SOGGA run on Rb2Ag2HfTe4 (C2/m, no. 12), (001) in-plane biaxial strain of +2%, no out-of-plane cell relaxation finished: E_strain = 5.540 meV/atom, avg. in-plane stress (+ = tension) = 1.429 GPa
GGA-PBEsol run on WTiO4 (I41md, no. 109), +2.4% equibiaxial strain in (001) finished: E_strain = 14.62 meV/atom, avg. in-plane stress (+ = tension) = 9.041 GPa
GGA-PBEsol run on AgCo4 (I4/m), +3% biaxial strain in the (001) plane, other dimensions held finished: E_strain = 24.49 meV/atom, avg. in-plane stress (+ = tension) = 10.48 GPa
GGA-PBEsol run on RbKC2O2 (Cmcm), -3% uniaxial strain along [010] finished: E_strain = 4.896 meV/atom, σ (uniaxial, tension positive) = -3.004 GPa
PET-MAD-S 1.6+D3(BJ) (machine-learned potential) run on monoclinic ZnWO4, -1% equibiaxial strain in (010) finished: E_strain = 1.772 meV/atom, avg. in-plane stress (+ = tension) = -2.645 GPa
MEAM (force field) run on rock-salt TiC (Fm-3m), +1% uniaxial strain along [110] finished: E_strain = 1.175 meV/atom, σ (uniaxial, tension positive) = 3.457 GPa
PET-OMat-S (machine-learned potential) run on Cs2SiS3 (C2/m, no. 12), +3% uniaxial deformation along [100], cell otherwise fixed finished: E_strain = 2.242 meV/atom, σ (uniaxial, tension positive) = 0.651 GPa
MACE-MPA-0 (machine-learned potential) run on Pt5Ni2 (I4/mmm, no. 139), +1.5% uniaxial deformation along [110], cell otherwise fixed finished: E_strain = 3.082 meV/atom, σ (uniaxial, tension positive) = 4.478 GPa
MACE-MPA-0 (machine-learned potential) run on K3TaSeTe3 (R3m), +1% uniaxial strain along [0001] finished: E_strain = 0.272 meV/atom, σ (uniaxial, tension positive) = 0.217 GPa
r²SCAN run on Ba3Sr5Ti8O24 (P4/mmm, no. 123), (110) in-plane biaxial strain of +3%, no out-of-plane cell relaxation finished: E_strain = 24.20 meV/atom, avg. in-plane stress (+ = tension) = 9.981 GPa
MACE-MPA-0 (machine-learned potential) run on MnPd3Zn4 (P4/mmm, no. 123), (001) in-plane biaxial strain of +2%, no out-of-plane cell relaxation finished: E_strain = 7.877 meV/atom, avg. in-plane stress (+ = tension) = 4.193 GPa
r²SCAN run on La2Zr2O7 (C2/m), -3% biaxial strain in the (001) plane finished: E_strain = 16.83 meV/atom, avg. in-plane stress (+ = tension) = -4.837 GPa